Calculated properties

## Cu3Au-type PtCu3
PBEsol results
remark: not checked against measurements
Fermi surface area summed over both spins: 35.4 Å⁻²
mean Fermi velocity: 7.73 ×10⁵ m/s
density of states at the Fermi level: 0.449 states/(eV atom)

## Mo
LAK results
remark: not checked against measurements
Fermi surface area summed over both spins: 47.3 Å⁻²
mean Fermi velocity: 9.60 ×10⁵ m/s
density of states at the Fermi level: 0.517 states/(eV atom)

## D019 Al3Y
PBEsol results
remark: not checked against measurements
Fermi surface area summed over both spins: 18.2 Å⁻²
mean Fermi velocity: 6.45 ×10⁵ m/s
density of states at the Fermi level: 0.372 states/(eV atom)

## MgZn2-type LuOs2
HSE06 results
remark: not checked against measurements
Fermi surface area summed over both spins: 26.9 Å⁻²
mean Fermi velocity: 3.75 ×10⁵ m/s
density of states at the Fermi level: 0.915 states/(eV atom)

## α-WSi2
HSE06 results
remark: not checked against measurements
Fermi surface area summed over both spins: 5.43 Å⁻²
mean Fermi velocity: 8.70 ×10⁵ m/s
density of states at the Fermi level: 0.0524 states/(eV atom)

## Cu2Sb [P4/nmm]
LAK results
remark: not checked against measurements
Fermi surface area summed over both spins: 25.9 Å⁻²
mean Fermi velocity: 10.2 ×10⁵ m/s
density of states at the Fermi level: 0.262 states/(eV atom)

## Al2NiSc [Cmcm]
PBEsol results
remark: not checked against measurements
Fermi surface area summed over both spins: 19.4 Å⁻²
mean Fermi velocity: 4.93 ×10⁵ m/s
density of states at the Fermi level: 0.441 states/(eV atom)

## YPd [Cmcm]
r2SCAN results
remark: not checked against measurements
Fermi surface area summed over both spins: 24.5 Å⁻²
mean Fermi velocity: 5.78 ×10⁵ m/s
density of states at the Fermi level: 0.633 states/(eV atom)

## LuNiC2 [Amm2]
LAK results
remark: not checked against measurements; the lattice has imaginary phonons at 295 K in one or more functionals
Fermi surface area summed over both spins: 14.4 Å⁻²
mean Fermi velocity: 5.15 ×10⁵ m/s
density of states at the Fermi level: 0.208 states/(eV atom)

## Ru2Si [Pnma]
RPBE results
remark: not checked against measurements
Fermi surface area summed over both spins: 24.2 Å⁻²
mean Fermi velocity: 3.02 ×10⁵ m/s
density of states at the Fermi level: 0.805 states/(eV atom)

## PtAg3 [Pm-3m]
TASK results
remark: not checked against measurements
Fermi surface area summed over both spins: 28.6 Å⁻²
mean Fermi velocity: 11.9 ×10⁵ m/s
density of states at the Fermi level: 0.277 states/(eV atom)

## rock-salt HfN
LAK results
remark: not checked against measurements
Fermi surface area summed over both spins: 46.1 Å⁻²
mean Fermi velocity: 11.8 ×10⁵ m/s
density of states at the Fermi level: 0.295 states/(eV atom)

## SrAg2Ge2 [I4/mmm]
LAK results
remark: not checked against measurements
Fermi surface area summed over both spins: 18.7 Å⁻²
mean Fermi velocity: 9.11 ×10⁵ m/s
density of states at the Fermi level: 0.279 states/(eV atom)

## Ti2SnC MAX phase [P63/mmc]
PBEsol results
remark: not checked against measurements
Fermi surface area summed over both spins: 23.2 Å⁻²
mean Fermi velocity: 5.47 ×10⁵ m/s
density of states at the Fermi level: 0.431 states/(eV atom)

## MnP-type PdSi [Pnma]
LAK results
remark: not checked against measurements
Fermi surface area summed over both spins: 22.4 Å⁻²
mean Fermi velocity: 8.49 ×10⁵ m/s
density of states at the Fermi level: 0.250 states/(eV atom)

## CsCl-type RuSi [Pm-3m]
r²SCAN with spin–orbit coupling results
remark: not checked against measurements
Fermi surface area summed over both spins: 16.7 Å⁻²
mean Fermi velocity: 11.6 ×10⁵ m/s
density of states at the Fermi level: 0.115 states/(eV atom)

## Y2Rh3Ge [R-3m]
RPBE results
remark: not checked against measurements
Fermi surface area summed over both spins: 22.2 Å⁻²
mean Fermi velocity: 4.80 ×10⁵ m/s
density of states at the Fermi level: 0.596 states/(eV atom)

## Ca [Im-3m]
HSE06 results
remark: not checked against measurements; the lattice has imaginary phonons at 295 K in one or more functionals
Fermi surface area summed over both spins: 29.4 Å⁻²
mean Fermi velocity: 7.21 ×10⁵ m/s
density of states at the Fermi level: 1.12 states/(eV atom)

## MnP-type NiSi [Pnma]
PBEsol results
remark: not checked against measurements
Fermi surface area summed over both spins: 24.3 Å⁻²
mean Fermi velocity: 7.35 ×10⁵ m/s
density of states at the Fermi level: 0.252 states/(eV atom)

## Ni2NbAl [Fm-3m]
LAK results
remark: not checked against measurements; the lattice has imaginary phonons at 295 K in one or more functionals
Fermi surface area summed over both spins: 24.3 Å⁻²
mean Fermi velocity: 3.86 ×10⁵ m/s
density of states at the Fermi level: 0.535 states/(eV atom)

## fluorite-type PtGa2 [Fm-3m]
RPBE results
remark: not checked against measurements
Fermi surface area summed over both spins: 36.6 Å⁻²
mean Fermi velocity: 10.5 ×10⁵ m/s
density of states at the Fermi level: 0.433 states/(eV atom)

## rock-salt TaC
RPBE results
remark: not checked against measurements
Fermi surface area summed over both spins: 43.0 Å⁻²
mean Fermi velocity: 9.55 ×10⁵ m/s
density of states at the Fermi level: 0.321 states/(eV atom)

## A15 Mo3Ge
r2SCAN results
remark: not checked against measurements
Fermi surface area summed over both spins: 32.5 Å⁻²
mean Fermi velocity: 6.50 ×10⁵ m/s
density of states at the Fermi level: 0.477 states/(eV atom)

## Re3N [P-6m2]
TASK results
remark: not checked against measurements
Fermi surface area summed over both spins: 35.8 Å⁻²
mean Fermi velocity: 7.09 ×10⁵ m/s
density of states at the Fermi level: 0.396 states/(eV atom)

## L12 NbRu3 [Pm-3m]
r2SCAN results
remark: not checked against measurements
Fermi surface area summed over both spins: 62.8 Å⁻²
mean Fermi velocity: 6.49 ×10⁵ m/s
density of states at the Fermi level: 1.00 states/(eV atom)

## D022 NbPd3 [I4/mmm]
LAK results
remark: not checked against measurements
Fermi surface area summed over both spins: 23.0 Å⁻²
mean Fermi velocity: 5.65 ×10⁵ m/s
density of states at the Fermi level: 0.456 states/(eV atom)

## Zr2Ni2Sn [P4/mbm]
LAK results
remark: not checked against measurements; the lattice has imaginary phonons at 295 K in one or more functionals
Fermi surface area summed over both spins: 17.9 Å⁻²
mean Fermi velocity: 4.77 ×10⁵ m/s
density of states at the Fermi level: 0.423 states/(eV atom)

## ZrCo2Si2 [I4/mmm]
r2SCAN results
remark: not checked against measurements
Fermi surface area summed over both spins: 23.9 Å⁻²
mean Fermi velocity: 5.16 ×10⁵ m/s
density of states at the Fermi level: 0.412 states/(eV atom)

## Laves phase Mg2Cu3Si
HSE06 results
remark: not checked against measurements
Fermi surface area summed over both spins: 20.4 Å⁻²
mean Fermi velocity: 10.1 ×10⁵ m/s
density of states at the Fermi level: 0.182 states/(eV atom)

## Cu2As [P4/nmm]
RPBE results
remark: not checked against measurements
Fermi surface area summed over both spins: 28.9 Å⁻²
mean Fermi velocity: 7.80 ×10⁵ m/s
density of states at the Fermi level: 0.362 states/(eV atom)

## Heusler Cu2HfAl
r2SCAN results
remark: not checked against measurements
Fermi surface area summed over both spins: 25.9 Å⁻²
mean Fermi velocity: 8.20 ×10⁵ m/s
density of states at the Fermi level: 0.286 states/(eV atom)

## CrB-type CaSi
HSE06 results
remark: not checked against measurements
Fermi surface area summed over both spins: 9.30 Å⁻²
mean Fermi velocity: 5.35 ×10⁵ m/s
density of states at the Fermi level: 0.290 states/(eV atom)